- Pt2TiO6 (Pnma): r²SCAN+U absolute ratio of negative- to positive-Grüneisen mode contributions to thermal expansion at 300 K, calculated with r²SCAN+U 4 %, average linear thermal expansivity at T = 300 K from a full QHA calculation with r2SCAN+U 4.1 10⁻⁶/K